Within ωB97M-V/SMD//B3LYP-D4 with no outer waters, [Y(OH)(H2O)7]2+ in water (dodecahedral, singlet) is found to have a bond order between yttrium and coordinated OH⁻ from Wiberg analysis of 0.69, a lowest Y–OH2 Wiberg bond index of 0.27 and a largest Y–water Wiberg bond order of 0.30.